Simulation summary

We ran rVV10 on a neutral Ni vacancy (site 3 of 3) in CrRh2Ni5 in Pbam (32-atom cell) and found that its N(E) within ~0.4 eV of EF is 1.519 states/eV per atom, its spin polarisation near the Fermi level is -19.05 % and its largest local spin magnetic moment μ_spin is 1.165 μB.
We ran PET-MAD-S 1.6 (machine-learned potential) on Na8Mo2N4SO3 in P1 and found that its elastic-constant Debye temperature TD is 334.9 K.